First-principles data

[r²SCAN] monoclinic TaSi₃Ge₄ (Pm, monoclinic): mean bond length between the Ta site and its 4 nearest neighbours = 2.527 Å
[r²SCAN] W3TaN4 (Pm): mean bond length between the Ta site and its 4 nearest neighbours = 2.069 Å